Simulation summary

| crystal | system | method | remark | result |
|---|---|---|---|---|
| surface reaction CH3C_ads → CH3_ads + C_ads at the Al-terminated (110) surface of Al3Ta | - | harmonic transition-state theory on r²SCAN+rVV10//rev-vdW-DF2 | the same calculation in rev-vdW-DF2 missed its lab check on barriers; a lower minimum than the products' lies just after the saddle | log10(k_rev/s⁻¹) at 300 °C, per site at unit coverages 2.0 |
| reaction cyclo[C(C)CCHC(CC)CHCH]* → CCHC(CC)CHCHCC* on Ru(0001) precovered with 9.8 O per nm² | 1.02 nm² surface supercell | harmonic transition-state theory on RPBE//rev-vdW-DF2 | the layer rearranges into a higher form than its reference, and a lower one may exist; an adsorbed state may be short-lived | 300 °C reverse rate constant, log10(k/s⁻¹) 5.3 |
| SiI3OCH(CH3)2(a) → SiI2OCH(CH3)2(a) + I(a) on the Si-terminated (111) face of TiSi2, Strukturbericht C54 | - | harmonic transition-state theory on RPBE//rev-vdW-DF2 | - | log10(k_rev/s⁻¹) at 300 °C, per site at unit coverages 1.8; common logarithm of the reaction probability per molecule striking the surface from the gas at 300 °C -12.9 |
| surface reaction AlH(CH3)2Cl* + CoCl* ⟶ AlH(CH3)Cl* + Co(CH3)Cl* on the Al/Co-terminated CoAl(110) slab | - | harmonic transition-state theory on r²SCAN+rVV10//rev-vdW-DF2 | the same calculation in rev-vdW-DF2 missed its lab check on barriers; the energy of spin polarization is rev-vdW-DF2's; only an estimate, as no saddle converged; the slab's lower magnetic state isn't used; further bonds break past the saddle | log10(k_rev/s⁻¹) at 300 °C, per site at unit coverages 4.7 |
| reaction RhCp(CO)2* + O* → Rh(cyclo[CCHCHCHCH])(CO)2* + OH* on Rh(211) | - | harmonic transition-state theory on RPBE//rev-vdW-DF2 | the barrier may be far too high, as the path may not begin at the reactant's lowest pose | log10(k_rev/s⁻¹) at 300 °C, per site at unit coverages -2.4 |
| surface reaction CHC_ads → CH_ads + C_ads at the Si-terminated (10-12) surface of TaSi2 | - | harmonic transition-state theory on r²SCAN+rVV10//rev-vdW-DF2 | the same calculation in rev-vdW-DF2 missed its lab check on barriers; the surface itself rearranges | log10(k_rev/s⁻¹) at 300 °C, per site at unit coverages 6.6 |
| reaction SiCH3* → CH3* + Si* on Si-terminated tetragonal MoSi2(112) | - | harmonic transition-state theory on RPBE//rev-vdW-DF2 | - | log10(k_rev/s⁻¹) at 300 °C, per site at unit coverages -0.2 |
| CH2C(CH)C(CH2)CH2_ads → CH2C(CH2)C(CH)CH_ads + H_ads step on the Ru/Si-terminated surface of CsCl-type RuSi(110) | - | harmonic transition-state theory on optB88-vdW//rev-vdW-DF2 | the same calculation in rev-vdW-DF2 missed its lab check on barriers; the surface itself rearranges | log10(k_rev/s⁻¹) at 300 °C, per site at unit coverages 5.6 |
| bond cleavage in Si2H6* yielding SiH3SiH2* and H* on the Ni/Si-terminated (111) facet of NiSi decorated with Si adatoms at 2.6 nm⁻² | 1.16 nm² surface supercell | harmonic transition-state theory on RPBE//rev-vdW-DF2 | - | log10(k_rev/s⁻¹) at 300 °C, per site at unit coverages 1.3; common logarithm of the reaction probability per molecule striking the surface from the gas at 300 °C -10.0 |
| elementary step CHCHCCHCH* → CHCHC* + C2H2* on Si-terminated PtSi(011) (b < a < c setting) | - | harmonic transition-state theory on rev-vdW-DF2 | this method missed its lab check on barriers; a lower minimum than the products' lies just after the saddle | log10(k_rev/s⁻¹) at 300 °C, per site at unit coverages 1.2 |
| Br-transfer step from adsorbed BBr3 to the Mo(321) surface, BBr3* → BBr2* + Br* | - | harmonic transition-state theory on rev-vdW-DF2 | this method missed its lab check on barriers; no saddle, as the path falls straight to the products; a reactant or product has no intact minimum; further bonds break past the saddle | log10(k_rev/s⁻¹) at 300 °C, per site at unit coverages 3.7 |
| the reaction C2H4* → CH2CH* + H* on Ir(111) precovered with 3.9 C per nm² | 1.03 nm² cell | harmonic transition-state theory on r²SCAN+rVV10//rev-vdW-DF2 | the same calculation in rev-vdW-DF2 missed its lab check on clean surfaces' barriers; the layer rearranges into a lower form than its reference; the search may have missed a lower arrangement of the layer | log10(k_rev/s⁻¹) at 300 °C, per site at unit coverages 9.6 |